DFT results

r2SCAN+rVV10 predicts that DySnO3Cl in C2/m has an incompressibility of 96 GPa.

DFT (r2SCAN) predicts that a (01-12) slab of Mn3CoSi4 in R3 has a surface energy per unit area of 1.8 J/m2.

AMSET without the carriers' screening of phonons (r2SCAN's bands fitted to HSE06's, with spin-orbit coupling) predicts that Na2ZnSiO4 in Pc has an AMSET hole drift mobility at T = 600 K of 0.0 cm²/(V s), an AMSET-calculated p-type power factor maximized over carrier concentration at 600 K of 1.2 μW/(cm K²), a Seebeck coefficient calculated with AMSET at 600 K and a hole concentration of 10¹⁹ cm⁻³ of 598 μV K⁻¹, a ZT_max (p-type, T = 600 K, κ_ph assumed) of 0.07, a hole drift mobility along the second-best axis at T = 600 K from AMSET of 0.0 cm²/(V s) and an inverse hole lifetime due to polar phonons in the impurity-free crystal at 600 K of 745.1 per ps.

DFT (r2SCAN) gives A15 Nb3Te an atomic volume of 18 A^3/atom.

DFT (r2SCAN) gives Sr2GeSe4 in Ama2 a volumetric mass density of 4.54 g/cc, a ΔE vs. competing phases of -16 meV atom⁻¹ and an E_coh of 4.02 eV/atom. In the lab, it shows a density of 4.66 g/cm³ (orthorhombic, calculated from lattice parameters).

r2SCAN+U predicts that Na5GdMo4O16 in I41/a has a formation energy of -2.3 eV/atom.

DFT (r2SCAN) predicts that MgHgTe2 in R3m has an electronic contribution to the dielectric constant from r2SCAN of 8.54.

hybrid DFT (HSE06) predicts that Sr2MgOsO6 in I4/m has a computed min. direct gap of 0.90 eV, a volumetric mass density of 6.61 g/cc and a ΔE vs. competing phases of -40 meV atom⁻¹.

DFT (r2SCAN) gives Sc4N3 in R-3m a modulus of rigidity (G) of 88 GPa and an E-modulus of 220 GPa.

DFT (r2SCAN) predicts that Sr3As4O12 in Im-3m has a volumetric mass density of 5.65 g/cc, a ΔE vs. competing phases of 333 meV atom⁻¹, an E_coh of 4.50 eV/atom and an electronic DOS g(E_F) of 0.07 per eV per atom.

r2SCAN+U predicts that MnCr2O8 in Pnnm has a maximum magnetic moment on an individual atom of 2.55 Bohr magnetons, a μ_0M_s of 0.00 T and a lowest energy among non-FM spin configurations, referenced to FM of -10 meV per magnetic atom.

r2SCAN+U+rVV10 predicts that zinc-blende CoO has a computed E_gap of 1.4 eV.

DFT (r2SCAN) gives Ba2TaN3 in C2/c a modulus of rigidity (G) of 31 GPa and an E-modulus of 81 GPa.

DFT (r2SCAN) predicts that Zr5NiSn3 in P63/mcm has a formation energy of -0.6 eV/atom.

an independent-particle absorption spectrum (r2SCAN, shifted to HSE06's gap) predicts that Li5AsS4Br2 in Amm2 has a computed energy of the absorption threshold above the fundamental gap of 0.33 eV, a birefringence at 589 nm of 0.070 and a RI at 589 nm of 2.10.

DFT (r2SCAN) gives the (20-1) surface of Y2CoSi2 in C2/m a surface energy per unit area of 1.0 J/m2.

DFT (r2SCAN) predicts that a (101) slab of SrNb8O14 in Pbam has a surface energy per unit area of 1.5 J/m2.

r2SCAN+D4 predicts that ScAsTe in Pnma has a magnetic moment of 0.0 Bohr magnetons per atom.

Boltzmann equation in r2SCAN predicts that Mg2Ge3O8 in C2/m (temperature: 300) has an average lattice thermal conductivity at 300 K from the Boltzmann transport equation with r2SCAN of 22.74 W m⁻¹ K⁻¹, a lowest directional κ_L at 300 K (r2SCAN) of 19.3 W m⁻¹ K⁻¹, a κ_L,max/κ_L,min at 300 K (r2SCAN, BTE) of 1.43, a mean fractional phonon linewidth at T = 300 K from r²SCAN Boltzmann transport calculations of 0.91 % and an off-diagonal fraction κ_OD/κ_L at 300 K (BTE, r2SCAN) of 1.73 %.

r2SCAN, for the best-conducting or the mean polarisation gives tetragonal Mo5Si3 in I4/mcm (remark: above a zero of ε1 at 0.51 eV that is too damped to count) an energy ħω_pl of the lowest plasma resonance (highest-conductivity or mean polarisation) of 22.26 eV.

DFT (r2SCAN) predicts that Ti8SnSi7 in P-1 has a formation energy of -0.7 eV/atom.

r2SCAN with the gap of HSE06, with independent particles gives CuGa3P2Se2 in P-4m2 a maximum principal index of refraction at λ = 1550 nm of 2.97.

DFT (r2SCAN) gives Y2Sc3Rh2 in C2/c a formation energy of -0.6 eV/atom.

r2SCAN+rVV10 predicts that AgBC4N4 in P-43m has an incompressibility of 40 GPa.